| Crystal | Space group | System | Theory | Remark | Result |
|---|---|---|---|---|---|
| Cu₂MgTiSe₄ | I-42m, #121 | p-type conduction | r2SCAN + spin-orbit coupling | The undoped crystal's own electrons and holes change the coefficient by 10 μV/K or more up to 10¹⁸ per cm³ at 600 K and up to 10¹⁹ at 900 K, and the second set's often at heavier doping and lower temperature too. Those values hang on the gap, and on giving electrons and holes the same relaxation time. r2SCAN usually makes a gap too narrow. HSE06 gives these bands a gap of 1.71 eV | thermopower at 900 K for a doping level of 1e+18 cm⁻³ 74 uV/K; thermopower at 900 K for a doping level of 1e+19 cm⁻³ 522 uV/K; thermopower at 900 K for a doping level of 1e+20 cm⁻³ 418 uV/K; thermopower at 900 K for a doping level of 1e+21 cm⁻³ 221 uV/K |
| Ba₆TeSe₂S₃ | C2/m, #12 | p-type conduction | r2SCAN + spin-orbit coupling | - | thermopower at 900 K for a doping level of 1e+18 cm⁻³ 635 uV/K; thermopower at 900 K for a doping level of 1e+19 cm⁻³ 438 uV/K; thermopower at 900 K for a doping level of 1e+20 cm⁻³ 245 uV/K; thermopower at 900 K for a doping level of 1e+21 cm⁻³ 97 uV/K |
| δ-SrSiO₃ | - | electrons in the conduction band | HSE06 + spin-orbit coupling | - | thermopower at 900 K for a doping level of 1e+18 cm⁻³ -541 uV/K; thermopower at 900 K for a doping level of 1e+19 cm⁻³ -345 uV/K; thermopower at 900 K for a doping level of 1e+20 cm⁻³ -161 uV/K |
| Ba₂Sr₃CaMg₂Si₄O₁₆ | Pm, #6 | electrons in the conduction band | HSE06 + spin-orbit coupling | - | thermopower at 900 K for a doping level of 1e+18 cm⁻³ -529 uV/K; thermopower at 900 K for a doping level of 1e+19 cm⁻³ -333 uV/K; thermopower at 900 K for a doping level of 1e+20 cm⁻³ -156 uV/K |
| ScSe₂ | C2/m, #12 | electrons in the conduction band | HSE06 + spin-orbit coupling | - | thermopower at 900 K for a doping level of 1e+18 cm⁻³ -689 uV/K; thermopower at 900 K for a doping level of 1e+19 cm⁻³ -491 uV/K; thermopower at 900 K for a doping level of 1e+20 cm⁻³ -295 uV/K; thermopower at 900 K for a doping level of 1e+21 cm⁻³ -123 uV/K |
| paratellurite (TeO₂) | - | electrons in the conduction band | HSE06 + spin-orbit coupling | - | thermopower at 900 K for a doping level of 1e+18 cm⁻³ -771 uV/K; thermopower at 900 K for a doping level of 1e+19 cm⁻³ -573 uV/K; thermopower at 900 K for a doping level of 1e+20 cm⁻³ -375 uV/K; thermopower at 900 K for a doping level of 1e+21 cm⁻³ -180 uV/K |
| CuP₃O₈ | C2/m, #12 | p-type conduction | r2SCAN + spin-orbit coupling | The holes are so heavy that they may hop rather than move in bands, which the calculation assumes | thermopower at 900 K for a doping level of 1e+18 cm⁻³ 842 uV/K; thermopower at 900 K for a doping level of 1e+19 cm⁻³ 644 uV/K; thermopower at 900 K for a doping level of 1e+20 cm⁻³ 445 uV/K; thermopower at 900 K for a doping level of 1e+21 cm⁻³ 243 uV/K |
| Ba3Bi2O6 | P-1 | holes | HSE06 + spin-orbit coupling | The holes are so heavy that they may hop rather than move in bands, which the calculation assumes | thermopower at 900 K for a doping level of 1e+18 cm⁻³ 738 uV/K; thermopower at 900 K for a doping level of 1e+19 cm⁻³ 540 uV/K; thermopower at 900 K for a doping level of 1e+20 cm⁻³ 342 uV/K; thermopower at 900 K for a doping level of 1e+21 cm⁻³ 146 uV/K |